We ran HSE06 on r2SCAN+rVV10 geometries on antipolar orthorhombic (Pbca) ZrO2 with Sc on 6.25% of the cation sites and compensating vacancies on 1.56% of the O sites (clamped to the polar phase's (001) plane at -1% biaxial strain, in its own lowest orientation, one quasi-random Zr30Sc2O63 cell) (remark: not checked against measurements) and found that its film energy relative to the polar orthorhombic phase (Pca2_1) film is -9.4 meV per formula unit.
We ran ωB97M-V//ωB97X-D3(BJ) on the gas-phase ion-pair formation e⁻ + Ru(EtCp)Me(CO) → Ru(EtCp)Me⁻ + CO⁺ + e⁻ (remark: not checked against measurements; a ground state's spin is unsure) and found that its thermodynamic energy threshold E_thr at 0 K is 15.61 eV.